{"formula": "NiZnScMg", "sg": "F-43m, No. 216", "xc": "LDA", "calculated Eg [eV]": 0.00}
{"formula": "ordered BeS0.5Se0.5", "sg": "I-42d, No. 122", "case": "at 16 GPa", "xc": "HISS", "calculated Eg [eV]": 3.81}